First-principles data

Within ωB97M-V//ωB97X-D3(BJ), the gas-phase reaction Hf(CH3O)3I + HI → Hf(CH3O)2I2 + CH3OH is found to have a κ_Eckart (highest TS, 100 °C) of 1, a κ_Eckart (highest TS, 200 °C) of 1, a κ_Eckart (highest TS, 300 °C) of 1 and a κ_Eckart (highest TS, 400 °C) of 1. the gas-phase protolysis SiH(N(CH3)2)3 + PH3 → CH3N(CH3)SiH(PH2)N(CH3)CH3 + HN(CH3)2 was studied in ωB97M-V//ωB97X-D3(BJ), where its κ_Eckart (highest TS, 100 °C) equals 1, its κ_Eckart (highest TS, 200 °C) equals 1, its κ_Eckart (highest TS, 300 °C) equals 1 and its κ_Eckart (highest TS, 400 °C) equals 1. the gas-phase ligand exchange Rh(hfac)(CO)2 + Zn(C2H5)2 → Rh(C2H5)(CO)2 + Zn(C2H5)(hfac) (hfac: hexafluoroacetylacetonate) was studied in ωB97M-V//ωB97X-D3(BJ), where its κ_Eckart (highest TS, 100 °C) equals 1, its κ_Eckart (highest TS, 200 °C) equals 1, its κ_Eckart (highest TS, 300 °C) equals 1 and its κ_Eckart (highest TS, 400 °C) equals 1. Within ωB97M-V//ωB97X-D3(BJ), V(N(CH3)2)4 + N2H4 → V(N(CH3)2)3(NH2NH) + HN(CH3)2 (gas phase) is found to have a κ_Eckart (highest TS, 100 °C) of 2.3, a κ_Eckart (highest TS, 200 °C) of 1.7, a κ_Eckart (highest TS, 300 °C) of 1.4 and a κ_Eckart (highest TS, 400 °C) of 1.3. the gas-phase protolysis Ru(Me-amd)2(CO)2 + HN(CH3)2 → Ru(N(CH3)2)(Me-amd)(CO)2 + HMe-amd (HMe-amd: N,N'-dimethylacetamidine, Me-amd: N,N'-dimethylacetamidinate) was studied in ωB97M-V//ωB97X-D3(BJ) (ωB97X-V for some structures), where its κ_Eckart (highest TS, 100 °C) equals 1, its κ_Eckart (highest TS, 200 °C) equals 1, its κ_Eckart (highest TS, 300 °C) equals 1 and its κ_Eckart (highest TS, 400 °C) equals 1. Within ωB97M-V//ωB97X-D3(BJ), the gas-phase ligand exchange NbHCl4 + SiH4 → NbH2Cl3 + SiH3Cl is found to have a κ_Eckart (highest TS, 100 °C) of 1, a κ_Eckart (highest TS, 200 °C) of 1, a κ_Eckart (highest TS, 300 °C) of 1 and a κ_Eckart (highest TS, 400 °C) of 1. the gas-phase reaction Hf(CH3)2Cp2 + SiH3OSiOSiH3 → Hf(Si(CH3)(OSiH3)2)(CH3)Cp2 (second reactant: a molecular model of a twofold Si, which is a silylene; surface modeled: silica) was studied in ωB97M-V//ωB97X-D3(BJ), where its κ_Eckart (highest TS, 100 °C) equals 1, its κ_Eckart (highest TS, 200 °C) equals 1, its κ_Eckart (highest TS, 300 °C) equals 1 and its κ_Eckart (highest TS, 400 °C) equals 1. the gas-phase abstraction Rh(EtCp)(cod) + CH3 → Rh(cyclo[C(CHCH3)CHCHCHCH])(cod) + CH4 (cod: 1,5-cyclooctadiene) was studied in ωB97M-V//ωB97X-D3(BJ), where its κ_Eckart (highest TS, 100 °C) equals 7.5, its κ_Eckart (highest TS, 200 °C) equals 3.3, its κ_Eckart (highest TS, 300 °C) equals 2.2 and its κ_Eckart (highest TS, 400 °C) equals 1.8.